crystal	space group	functional	result
Sm5Ga3 intermetallic	I4/mcm, tetragonal	r²SCAN	5d-projected local density of states at the Fermi level per eV per samarium atom 1.02; 4s-projected local density of states at the Fermi level per eV per gallium atom 0.025; 4p-projected local density of states at the Fermi level per eV per gallium atom 0.37
tantalum nickel selenide (Ta2NiSe6)	C2/m, monoclinic	r2SCAN+rVV10	3d-projected local density of states at the Fermi level per eV per nickel atom 0.14; 5d-projected local density of states at the Fermi level per eV per tantalum atom 0.47; 4p-projected local density of states at the Fermi level per eV per selenium atom 0.059
NiCu2Zn intermetallic	P4/mmm, tetragonal	r²SCAN	3d-projected local density of states at the Fermi level per eV per nickel atom 0.37; 3d-projected local density of states at the Fermi level per eV per copper atom 0.053; 3d-projected local density of states at the Fermi level per eV per zinc atom 0.009
Ca5Pt3	I4/mcm	r²SCAN	3d-projected local density of states at the Fermi level per eV per calcium atom 0.23; 5d-projected local density of states at the Fermi level per eV per platinum atom 0.068
strontium zirconium palladium antimonide (SrZrPd2Sb2)	P-3m1, trigonal	r²SCAN	4d-projected local density of states at the Fermi level per eV per strontium atom 0.29; 4d-projected local density of states at the Fermi level per eV per zirconium atom 1.45; 4d-projected local density of states at the Fermi level per eV per palladium atom 0.26; 5s-projected local density of states at the Fermi level per eV per antimony atom 0.012; 5p-projected local density of states at the Fermi level per eV per antimony atom 0.20
cerium nickel phosphide (Ce2Ni7P4)	Pmn2_1, orthorhombic	r²SCAN	5d-projected local density of states at the Fermi level per eV per cerium atom 0.44; 4f-projected local density of states at the Fermi level per eV per cerium atom 2.01; 3d-projected local density of states at the Fermi level per eV per nickel atom 0.65; 3p-projected local density of states at the Fermi level per eV per phosphorus atom 0.32
Cr2MnZn intermetallic	P4mm, tetragonal	r²SCAN	3d-projected local density of states at the Fermi level per eV per chromium atom 0.73; 3d-projected local density of states at the Fermi level per eV per manganese atom 0.33; 3d-projected local density of states at the Fermi level per eV per zinc atom 0.004
ZrTiAsP	P-6m2, hexagonal	r²SCAN	4d-projected local density of states at the Fermi level per eV per zirconium atom 0.46; 3d-projected local density of states at the Fermi level per eV per titanium atom 0.74; 4s-projected local density of states at the Fermi level per eV per arsenic atom 0.004; 4p-projected local density of states at the Fermi level per eV per arsenic atom 0.042; 3p-projected local density of states at the Fermi level per eV per phosphorus atom 0.029
yttrium tin selenide (Y4SnSe2)	Cmcm, orthorhombic	r2SCAN+rVV10	4d-projected local density of states at the Fermi level per eV per yttrium atom 0.93; 5s-projected local density of states at the Fermi level per eV per tin atom 0.007; 5p-projected local density of states at the Fermi level per eV per tin atom 0.12; 4p-projected local density of states at the Fermi level per eV per selenium atom 0.064
nickel iridium germanide (Ni3IrGe2)	Pmc2_1, orthorhombic	r²SCAN	3d-projected local density of states at the Fermi level per eV per nickel atom 0.32; 5d-projected local density of states at the Fermi level per eV per iridium atom 0.41; 4s-projected local density of states at the Fermi level per eV per germanium atom 0.020; 4p-projected local density of states at the Fermi level per eV per germanium atom 0.14
MnPd4Al intermetallic	Cmmm, orthorhombic	r²SCAN	3d-projected local density of states at the Fermi level per eV per manganese atom 0.15; 4d-projected local density of states at the Fermi level per eV per palladium atom 0.18; 3p-projected local density of states at the Fermi level per eV per aluminum atom 0.29
Ni14CuIn intermetallic	Amm2, orthorhombic	r²SCAN	3d-projected local density of states at the Fermi level per eV per nickel atom 1.13; 3d-projected local density of states at the Fermi level per eV per copper atom 0.16; 5s-projected local density of states at the Fermi level per eV per indium atom 0.094; 5p-projected local density of states at the Fermi level per eV per indium atom 0.24
holmium rhodium germanide (HoRhGe)	Pnma, orthorhombic	r²SCAN	5d-projected local density of states at the Fermi level per eV per holmium atom 0.40; 4d-projected local density of states at the Fermi level per eV per rhodium atom 0.37; 4s-projected local density of states at the Fermi level per eV per germanium atom 0.024; 4p-projected local density of states at the Fermi level per eV per germanium atom 0.29
barium platinum ruthenium oxide (Ba2Pt3RuO12)	R-3m, rhombohedral	r²SCAN	5d-projected local density of states at the Fermi level per eV per barium atom 0.080; 5d-projected local density of states at the Fermi level per eV per platinum atom 0.51; 4d-projected local density of states at the Fermi level per eV per ruthenium atom 0.98; 2p-projected local density of states at the Fermi level per eV per oxygen atom 0.27
TaMo6 intermetallic	R-3, rhombohedral	r²SCAN	5d-projected local density of states at the Fermi level per eV per tantalum atom 0.29; 4d-projected local density of states at the Fermi level per eV per molybdenum atom 0.44
Pr2Pd2Pb intermetallic	P4/mbm, tetragonal	r²SCAN	5d-projected local density of states at the Fermi level per eV per praseodymium atom 0.76; 4d-projected local density of states at the Fermi level per eV per palladium atom 0.14; 6s-projected local density of states at the Fermi level per eV per lead atom 0.032; 6p-projected local density of states at the Fermi level per eV per lead atom 0.48
Zr4VZn3 intermetallic	P4/mmm, tetragonal	r²SCAN	4d-projected local density of states at the Fermi level per eV per zirconium atom 0.36; 3d-projected local density of states at the Fermi level per eV per vanadium atom 0.38; 3d-projected local density of states at the Fermi level per eV per zinc atom 0.005
Sc3Mg intermetallic	P6_3/mmc, hexagonal	r²SCAN	3d-projected local density of states at the Fermi level per eV per scandium atom 1.36
Sr3FeGe2O9	P-3m1, trigonal	r2SCAN+U	4d-projected local density of states at the Fermi level per eV per strontium atom 0.009; 3d-projected local density of states at the Fermi level per eV per iron atom 0.19; 4s-projected local density of states at the Fermi level per eV per germanium atom 0.003; 4p-projected local density of states at the Fermi level per eV per germanium atom 0.008; 2p-projected local density of states at the Fermi level per eV per oxygen atom 0.29
yttrium titanium aluminum carbide (Y2Ti4Al3C3)	C2/c, monoclinic	r²SCAN	4d-projected local density of states at the Fermi level per eV per yttrium atom 0.43; 3d-projected local density of states at the Fermi level per eV per titanium atom 0.70; 3p-projected local density of states at the Fermi level per eV per aluminum atom 0.15; 2p-projected local density of states at the Fermi level per eV per carbon atom 0.059
Ba2Zn4Ge3Si	P-4m2, tetragonal	r²SCAN	5d-projected local density of states at the Fermi level per eV per barium atom 0.21; 3d-projected local density of states at the Fermi level per eV per zinc atom 0.015; 4s-projected local density of states at the Fermi level per eV per germanium atom 0.024; 4p-projected local density of states at the Fermi level per eV per germanium atom 0.46; 3p-projected local density of states at the Fermi level per eV per silicon atom 0.41
Ac4Ni3FeO12	P-1	r2SCAN+U	3d-projected local density of states at the Fermi level per eV per nickel atom 0.14; 3d-projected local density of states at the Fermi level per eV per iron atom 0.17; 6d-projected local density of states at the Fermi level per eV per actinium atom 0.002; 5f-projected local density of states at the Fermi level per eV per actinium atom 0.004; 2p-projected local density of states at the Fermi level per eV per oxygen atom 0.14
thulium barium copper oxide (Ba2TmCu3O7)	Pmmm, orthorhombic	r²SCAN	5d-projected local density of states at the Fermi level per eV per barium atom 0.015; 5d-projected local density of states at the Fermi level per eV per thulium atom 0.009; 3d-projected local density of states at the Fermi level per eV per copper atom 0.32; 2p-projected local density of states at the Fermi level per eV per oxygen atom 0.18
yttrium rhodium silicide (Y5Rh4Si10)	P4/mbm, tetragonal	r²SCAN	4d-projected local density of states at the Fermi level per eV per yttrium atom 0.51; 4d-projected local density of states at the Fermi level per eV per rhodium atom 0.34; 3p-projected local density of states at the Fermi level per eV per silicon atom 0.25
Sc3Ir2In4 intermetallic	P-6, hexagonal	r²SCAN	3d-projected local density of states at the Fermi level per eV per scandium atom 0.50; 5d-projected local density of states at the Fermi level per eV per iridium atom 0.36; 5s-projected local density of states at the Fermi level per eV per indium atom 0.019; 5p-projected local density of states at the Fermi level per eV per indium atom 0.28
Ag8InGa2 intermetallic	C2/m, monoclinic	r²SCAN	4d-projected local density of states at the Fermi level per eV per silver atom 0.050; 5s-projected local density of states at the Fermi level per eV per indium atom 0.099; 5p-projected local density of states at the Fermi level per eV per indium atom 0.53; 4s-projected local density of states at the Fermi level per eV per gallium atom 0.092; 4p-projected local density of states at the Fermi level per eV per gallium atom 0.48
LaY4Rh5 intermetallic	P4/mmm, tetragonal	r²SCAN	5d-projected local density of states at the Fermi level per eV per lanthanum atom 0.45; 4f-projected local density of states at the Fermi level per eV per lanthanum atom 0.058; 4d-projected local density of states at the Fermi level per eV per yttrium atom 0.28; 4d-projected local density of states at the Fermi level per eV per rhodium atom 0.42
ZrZnInGa intermetallic	Pmmm, orthorhombic	r²SCAN	4d-projected local density of states at the Fermi level per eV per zirconium atom 0.57; 3d-projected local density of states at the Fermi level per eV per zinc atom 0.008; 5s-projected local density of states at the Fermi level per eV per indium atom 0.029; 5p-projected local density of states at the Fermi level per eV per indium atom 0.15; 4s-projected local density of states at the Fermi level per eV per gallium atom 0.047; 4p-projected local density of states at the Fermi level per eV per gallium atom 0.13
Ba6Sn2OS	Fm-3m	r2SCAN+rVV10	5d-projected local density of states at the Fermi level per eV per barium atom 0.030; 5s-projected local density of states at the Fermi level per eV per tin atom 0.00; 5p-projected local density of states at the Fermi level per eV per tin atom 0.004; 2p-projected local density of states at the Fermi level per eV per oxygen atom 0.00; 3p-projected local density of states at the Fermi level per eV per sulfur atom 0.00
ScCoGa	P-62m	r²SCAN	3d-projected local density of states at the Fermi level per eV per scandium atom 0.52; 3d-projected local density of states at the Fermi level per eV per cobalt atom 0.61; 4s-projected local density of states at the Fermi level per eV per gallium atom 0.024; 4p-projected local density of states at the Fermi level per eV per gallium atom 0.44
Sc2Mg2Ag2AuIn	P-4m2, tetragonal	r²SCAN	3d-projected local density of states at the Fermi level per eV per scandium atom 1.03; 4d-projected local density of states at the Fermi level per eV per silver atom 0.060; 5d-projected local density of states at the Fermi level per eV per gold atom 0.076; 5s-projected local density of states at the Fermi level per eV per indium atom 0.022; 5p-projected local density of states at the Fermi level per eV per indium atom 0.38
Ti3P2S8	P-3m1, trigonal	r2SCAN+rVV10	3d-projected local density of states at the Fermi level per eV per titanium atom 1.03; 3p-projected local density of states at the Fermi level per eV per phosphorus atom 0.14; 3p-projected local density of states at the Fermi level per eV per sulfur atom 0.051